DFT results

compound; symmetry; system; method; remark; mean electron mass [m_e]
orthorhombic ordered Mg₀.₅Hg₀.₂₅Zn₀.₂₅Se₀.₂₅Te₀.₇₅; Amm2; -; vdW-DF-C09; -; 0.08
trigonal Br₂F₄Pb₃; P3̄m1; -; LDA; -; 0.69
CO2; Pa-3; at 1.5 GPa; v2-sregTM; -; 0.71
triclinic Cd₄Mg₂SSe₅; P1; -; r²SCAN; -; 0.15
triclinic C₇H₅NS₅; P1̄; uniaxial strain ε = -1% along [100]; r2SCAN+D3(BJ); -; 1.67
C₃NH₅I; -; two-dimensional (2D) nanosheet, using the C₃NH₅Br cell parameters; HSE06; doubtful: two programs disagree under PBEsol; 4.93
monoclinic C₁₆H₆S₆; C2/c; 0.5 GPa; r2SCAN+D3(BJ); -; 2.74
orthorhombic ordered AuAl₀.₅In₀.₅S₂; P222₁; -; PBEsol; -; 0.21
tetragonal BrOSb; P4/nmm; under biaxial strain of +1.5% in the (001) plane; LDA (VWN); -; 0.34
orthorhombic In₃N₂P; Cmc2₁; -; SCAN+rVV10; -; 0.04
C6H2B2Cl2O4; P-1; at 2 GPa; LDA; -; 1.58
CSe2; Pa-3; -; MS-PBEl; -; 1.88
orthorhombic Au₂GeS₄Zn; Pmn2₁; -; r²SCAN; -; 0.43
orthorhombic ordered Ga₀.₆₂₅Al₀.₃₇₅N; Amm2; -; r²SCAN; -; 0.23
cubic BaH₆Si; Fm3̄m; -; PBEsol; -; 0.41
triclinic ordered Al₀.₅Ga₁.₅Ge₂O₇; P1; -; PBEsol; -; 0.32